| Crystal | Space group | Method | Remark | HfFe$_5$–HfNi$_5$ mixing energy (F$\bar{4}$3m endmembers as reference) [meV per atom] |
|---|---|---|---|---|
| HfFe$_4$Ni | F$\bar{4}$3m | RPA@PBEsol | doubtful: it includes the strain energy of another functional's geometry | 105.0 |